1. As<sub>2</sub>Fr<sub>2</sub>Ga<sub>2</sub>O (C2/m, monoclinic): BEEF-vdW computed band gap 0.85 eV
2. BeAg2PbSe4 (I-4): DFT-PBEsol volume 24.5 Å³ per atom
3. SnSi4C5 (I-4m2): DFT-PBEsol (remark: doubtful) static dielectric constant 11.3
4. PSi<sub>2</sub>Zr<sub>6</sub> (P-62m, hexagonal): DFT-r2SCAN resistivity from phonons at 300 K (in the basal plane) 62.68 μΩ cm, resistivity from phonons at 300 K (along c) 14.39 μΩ cm, electron-phonon coupling constant λ 0.154, electrons' mean free path at 300 K 12.41 nm
5. GeSn (Pmma, orthorhombic), under an applied pressure of 2 GPa: DFT-PBEsol density of states within about 0.2 eV of the Fermi level 0.085 states/eV per atom
6. Al<sub>2</sub>MgTe<sub>4</sub> (R-3m, rhombohedral): PET-OMat-S+D3(BJ) (machine-learned potential) (remark: without LO-TO splitting) highest zone-center phonon frequency 394 cm⁻¹
7. MnTaTi<sub>2</sub>V (Fmm2, orthorhombic): DFT-r2SCAN density of states within about 0.4 eV of the Fermi level 1.069 states/eV per atom, spin polarisation near the Fermi level -37.46 %, largest spin moment on one atom 1.744 μB
8. CdP2 (Pna21), -1.5% uniaxial strain along [010], other dimensions held: PBEsol+D3 energy relative to the unstrained cell 1.600 meV/atom, uniaxial stress, positive in tension -1.569 GPa
9. stannite CdCu<sub>2</sub>GeTe<sub>4</sub>: PET-OMAD-S (machine-learned potential) formation energy -0.12 eV per atom
10. BaGe<sub>2</sub>Pt<sub>3</sub> (P6/mmm, hexagonal): OFR2 formation energy -0.65 eV per atom
11. CN<sub>2</sub>Nb<sub>3</sub> (Amm2, orthorhombic): PET-OMat-S (machine-learned potential) volume 11.9 Å³ per atom
12. Ba<sub>4</sub>BiO<sub>8</sub>Sb (Cmmm, orthorhombic): DFT-r2SCAN mean electron effective mass 0.51 electron masses